orthorhombic F₂KNa (#62) was studied in DFT (r2SCAN), where its E_form equals -2.89 eV/atom. Within r²SCAN+rVV10, Rb2(OH)Br (P21/m) is found to have an E_form of -1.66 eV/atom.